DFT results

formula  system  functional  calculated direct band gap [eV]  lab value
B3 beryllium telluride  biaxially strained by +1.6% in the (001) plane  PBEsol+D3  3.474  unstrained BeTe (F-43m): smallest direct gap = 4.1 eV (298 K)